Q: What does vdW-DF2 give for Sc on the Ta site (ScTa) in 1T-tantalum disulfide (11.1% Sc)?
A: The density of states within about 0.4 eV of the Fermi energy is 0.514 states/eV per atom.

Task: estimate the LDA result for TiSnTe4 [P2/m].
Answer: density of states within about 0.4 eV of the Fermi energy 0.577 states/eV per atom

Task: estimate the revTPSS result for Sn4WTi [Fdd2, orthorhombic].
Answer: density of states within about 0.4 eV of the Fermi energy 0.564 states/eV per atom

Task: estimate the r2SCAN result for Na on the Hf site (NaHf) in Ti2HfN3 [P-3m1, trigonal] (1 in 4).
Answer: density of states within about 0.4 eV of the Fermi energy 0.322 states/eV per atom